bare GaAs(111)B surface in its (2×2) phase, neutral Si atom on As's site, cell cross-section 1.66 nm² parallel to the surface; rev-vdW-DF2//r2SCAN+rVV10 (remark: r2SCAN+rVV10 missed its lab check); segregation energy from the fifth atomic layer to an adatom's place (negative if favourable): 0.03 eV; segregation energy from the fifth atomic layer to the top atomic layer (a site that bears an adatom) (negative if favourable): -0.07 eV; segregation energy from the fifth atomic layer to the top atomic layer (a threefold site) (negative if favourable): 0.49 eV; segregation energy from the fifth atomic layer to the third atomic layer (negative if favourable): 0.03 eV